Calculated properties

Compound & Symmetry & Method & Calculated minimum direct energy gap [eV] \\
\hline
Br$_6$Cs$_2$KLa & P2$_1$/c & r2SCAN+rVV10 & 4.69 \\